We ran r²SCAN+rVV10 on In₂TiSe₅ (P1̄) and found that its cell volume per atom is 25 Å³/atom.
When Pb₅Ti₅O₁₄ (P1) is calculated with r²SCAN+U, the cell volume per atom is 14 Å³/atom.